r2SCAN gives AgAsO2 (space group C2, #5) a largest longitudinal component of the piezoelectric stress tensor in any direction of 0.70 C/m2, a piezoelectric coefficient d_33 maximized over crystal orientation of 12.4 pC/N, a largest shear piezoelectric strain coefficient of 14.6 pC/N, a hydrostatic charge coefficient d_h (absolute value) of 6.5 pC/N, a longitudinal g_max of 118 mV m/N and a maximum piezoelectric coupling k² for the thickness mode of 6.5 %. r2SCAN+rVV10 and r2SCAN gives Ba5In4Te4S7 (space group Imm2) a largest longitudinal component of the piezoelectric stress tensor in any direction of 0.20 C/m2, a piezoelectric coefficient d_33 maximized over crystal orientation of 9.3 pC/N, a largest shear piezoelectric strain coefficient of 20.7 pC/N, a hydrostatic charge coefficient d_h (absolute value) of 0.8 pC/N, a longitudinal g_max of 90.2 mV m/N and a maximum piezoelectric coupling k² for the thickness mode of 0.8 %. r2SCAN gives Zn3ScAlO6 (space group R3m, #160) a largest longitudinal component of the piezoelectric stress tensor in any direction of 0.29 C/m2, a piezoelectric coefficient d_33 maximized over crystal orientation of 1.9 pC/N, a largest shear piezoelectric strain coefficient of 3.5 pC/N, a hydrostatic charge coefficient d_h (absolute value) of 0.0 pC/N, a longitudinal g_max of 18.6 mV m/N and a maximum piezoelectric coupling k² for the thickness mode of 0.3 %. r2SCAN gives GaAlAsP (space group R3m, #160) a largest longitudinal component of the piezoelectric stress tensor in any direction of 0.14 C/m2, a piezoelectric coefficient d_33 maximized over crystal orientation of 1.1 pC/N, a largest shear piezoelectric strain coefficient of 1.9 pC/N, a hydrostatic charge coefficient d_h (absolute value) of 0.1 pC/N, a longitudinal g_max of 11.0 mV m/N and a maximum piezoelectric coupling k² for the thickness mode of 0.1 %.